Simulation summary

Hg2GeSiAs4 (I-4) / DFT-r2SCAN / softest optical mode frequency at q = 0 (negative if unstable) 25.88 cm⁻¹
alpha-ThSi2-type LaGe2 (I41/amd), +1.5% uniaxial strain along [001] / DFT-HSE06 / softest optical mode frequency at q = 0 (negative if unstable) 60.29 cm⁻¹
AgAlSe2 (P3m1), on the lattice of AgAlS2 / DFT-r2SCAN / softest optical mode frequency at q = 0 (negative if unstable) 60.98 cm⁻¹ / direction-averaged optical dielectric constant 8.367 / long-wavelength index of refraction (isotropic average) 2.893 / extraordinary minus ordinary refractive index 0.135 [lab value: unstrained AgAlSe2 (chalcopyrite, I-42d): refractive index 2.47]
niobium antimonide (NbSb4) (C2/c) / DFT-PBEsol / softest optical mode frequency at q = 0 (negative if unstable) 48.90 cm⁻¹
Li-V-Pt-Zn compound LiVPtZn (F-43m) / DFT-PBEsol / softest optical mode frequency at q = 0 (negative if unstable) 192.9 cm⁻¹
InAl3P3Sb (Pmm2) / PET-MAD-S 1.6 (machine-learned potential) / softest optical mode frequency at q = 0 (negative if unstable) 64.49 cm⁻¹
BaLaTe2 (R-3m), +2% biaxial strain in the (0001) plane / SevenNet-0 (machine-learned potential) / softest optical mode frequency at q = 0 (negative if unstable) 59.40 cm⁻¹
Cu2HgSnS4 (I-42m), +1% uniaxial strain along [110] / PET-OMat-S (machine-learned potential) / softest optical mode frequency at q = 0 (negative if unstable) 43.34 cm⁻¹
Cd3MgSeTe3 (R3m) / PET-OMAD-S (machine-learned potential) / softest optical mode frequency at q = 0 (negative if unstable) 25.29 cm⁻¹ / average lattice thermal conductivity at 300 K 3.819 W m-1 K-1 / lattice contribution to the thermal conductivity normal to the c axis at 300 K 4.359 W m-1 K-1 / c-axis κ_lat at 300 K 2.741 W m-1 K-1 / average κL at 300 K (isotopically pure) 3.870 W m-1 K-1
W-Ag compound WAg3 (Pmmm) / DFT-PBEsol / softest optical mode frequency at q = 0 (negative if unstable) 55.00 cm⁻¹
iridium tin selenide (IrSnSe4) (C2/m) / rVV10 / softest optical mode frequency at q = 0 (negative if unstable) 58.01 cm⁻¹
zinc molybdenum oxide (Zn3MoO6) (R3) / DFT-r2SCAN / softest optical mode frequency at q = 0 (negative if unstable) 65.03 cm⁻¹ / direction-averaged optical dielectric constant 5.520 / long-wavelength index of refraction (isotropic average) 2.350 / extraordinary minus ordinary refractive index -0.101
Hf-Fe-Ga compound HfFeGa5 (P4/mmm), -1.2% uniaxial strain along [100] / PET-OMAD-S (machine-learned potential) / softest optical mode frequency at q = 0 (negative if unstable) 84.50 cm⁻¹
sodium lithium bismuth iodide (NaLi2BiI6) (R3) / DFT-r2SCAN / softest optical mode frequency at q = 0 (negative if unstable) 37.00 cm⁻¹
Ti-Ag-Al compound Ti2AgAl3 (Cmmm) / DFT-r2SCAN / softest optical mode frequency at q = 0 (negative if unstable) 116.4 cm⁻¹
Sn2TiS2Se4 (P-3m1) / r2SCAN+rVV10 / softest optical mode frequency at q = 0 (negative if unstable) -52.61 cm⁻¹